cubic elpasolite Cs2KInCl6 / DFT-HSE06 / density 3.094 g/cm³ / mean distance to the nearest neighbour 2.852 Å / lattice constant a 11.07 Å / mean distance from the In site to its 6 nearest neighbours 2.523 Å
W2Al2S5O3 [P1] / DFT-PBEsol / density 5.630 g/cm³ / mean distance to the nearest neighbour 2.047 Å / lattice constant a 5.165 Å / lattice constant b 6.090 Å / lattice constant c 6.468 Å / mean distance from O to its 3 nearest neighbours 2.029 Å
InB3PSb3 [#25] / DFT-r2SCAN / density 5.456 g/cm³ / mean distance to the nearest neighbour 2.288 Å / lattice constant a 3.407 Å / lattice constant b 3.467 Å / lattice constant c 14.01 Å / mean distance from the B site to its 4 nearest neighbours 2.160 Å
GeSnSSe [R-3m] / DFT-r2SCAN / density 5.382 g/cm³ / mean distance to the nearest neighbour 2.816 Å / lattice constant a 4.036 Å / lattice constant c 39.68 Å / mean distance from the Ge site to its 6 nearest neighbours 2.794 Å
magnesium strontium bromide Mg2SrBr6 [#189] / DFT-r2SCAN / density 4.142 g/cm³ / mean distance to the nearest neighbour 2.773 Å / lattice constant a 7.341 Å / lattice constant c 5.288 Å / mean distance from the Mg site to its 9 nearest neighbours 3.182 Å
iron cobalt tin silicide FeCoSnSi3 [#5] / DFT-PBEsol / density 6.578 g/cm³ / mean distance to the nearest neighbour 2.429 Å / lattice constant a 5.015 Å / lattice constant b 7.839 Å / lattice constant c 4.778 Å / β of the conventional cell 121.3 °
Sn3S2Se2Te2 [P3m1] / r²SCAN+D3(BJ) / density 5.666 g/cm³ / mean distance to the nearest neighbour 2.722 Å / lattice constant a 3.857 Å / lattice constant c 18.96 Å / mean distance from the Sn site to its 6 nearest neighbours 2.750 Å
K2TeI6 [#225] / DFT-r2SCAN / density 4.011 g/cm³ / mean distance to the nearest neighbour 3.209 Å / lattice constant a 11.70 Å / mean distance from the K site to its 12 nearest neighbours 4.137 Å